{"compound": "orthorhombic Zn5Pd6Hf", "space_group": "Cmmm", "method": "r²SCAN", "modulus of rigidity [GPa]": 55.0, "E-modulus [GPa]": 148, "Poisson's coefficient ν": 0.35, "ρ_calc [g/cm3]": 10.8, "bulk modulus [GPa]": 160, "universal anisotropy": 1.0}